First-principles data

Y3InO5S in R3m | HSE06 | magnetic moment 0.00 μB/atom
Be4TiN4 in P2/c | r²SCAN | magnetic moment 0.00 μB/atom
La12AuNb3O28 in Pm | HSE06 | magnetic moment 0.00 μB/atom
AgCu3Mo2Te8 in C2 | r²SCAN | magnetic moment 0.00 μB/atom
Ni2Tl3 in P-3m1 | r²SCAN | magnetic moment 0.00 μB/atom
Th5Pt2In4 in Pbam | r²SCAN (remark: the magnetic order is undecided) | magnetic moment 0.04 μB/atom
CaAl2ThO6 in Pmn21 | r²SCAN | magnetic moment 0.00 μB/atom
Y9Al in Cmmm | r²SCAN | magnetic moment 0.00 μB/atom
Au in Pm-3n | r2SCAN+rVV10 | magnetic moment 0.00 μB/atom
CsCuThSe2S in Cmcm | r²SCAN | magnetic moment 0.00 μB/atom
Pt3Te in I4/mmm | r2SCAN+D4 | magnetic moment 0.00 μB/atom
Ca3InP3 in Pnma | r²SCAN | magnetic moment 0.00 μB/atom
RuBr2 in P-3m1 | optB86b-vdW | magnetic moment 0.00 μB/atom
CaCu12Be5Ge6Se24 in C2 | HSE06 | magnetic moment 0.00 μB/atom
Cu15O8 in R-3m | r²SCAN | magnetic moment 0.00 μB/atom
CsNb3SnSb2 in C2/m | r2SCAN+rVV10 | magnetic moment 0.00 μB/atom
V3W2O12 in Pbcn | r²SCAN | magnetic moment 0.18 μB/atom
Li8TlBi2GaO12 in P2 | r²SCAN | magnetic moment 0.00 μB/atom
RbY3Te8 in P21/c | r2SCAN+rVV10 | magnetic moment 0.00 μB/atom
LiNiCuZnSb2 in I212121 | r2SCAN+rVV10 | magnetic moment 0.00 μB/atom
CdCl2 in P42/mnm | r²SCAN | magnetic moment 0.00 μB/atom
BiNi2O4 in Fd-3m | r²SCAN (remark: the magnetic order is undecided) | magnetic moment 0.44 μB/atom
MnInF3 in Pm-3m | r2SCAN+U | magnetic moment 0.00 μB/atom
Sc16Pt7Ge8 in Pm | r²SCAN | magnetic moment 0.03 μB/atom
GaVO4 in Cmcm | HSEsol | magnetic moment 0.00 μB/atom
ThSiN in R-3m | r²SCAN | magnetic moment 0.00 μB/atom
PbMg23N16 in P1 | r2SCANh | magnetic moment 0.00 μB/atom
Cu2O in Pn-3m | HSE06+D3 | magnetic moment 0.00 μB/atom
BeScAlO4 in Pnma | r²SCAN | magnetic moment 0.00 μB/atom
Rb2MgSe2 in Ibam | r2SCAN+rVV10 | magnetic moment 0.00 μB/atom
FeAsO4 in Cmcm | r2SCAN+U | magnetic moment 0.00 μB/atom
NiGa4N5 in P-4m2 | r²SCAN | magnetic moment 0.00 μB/atom